amorphous phase of InGaZnO4 (270 K/ps quench), O atom (neighbours Ga at 1.91 Å (which has 4 O), Zn at 1.94 Å (3 O), Zn at 2.02 Å (3 O), Zn at 2.21 Å (6 O); 3.03 Å from the defect) at an O vacancy (charge 0; the missing O was bonded to 1 In, 1 Ga and 2 Zn; nearest metals Ga at 1.5 Å, In at 1.9 Å, Zn at 2.2 Å, Zn at 2.5 Å and In at 3.5 Å) | HSE06 on r2SCAN geometries (remark: such values missed their lab check; a learned potential made the glass; the sign means little, as η is near 1) | ¹⁷O quadrupolar coupling constant C_Q: 2.80 MHz | EFG asymmetry parameter η: 0.98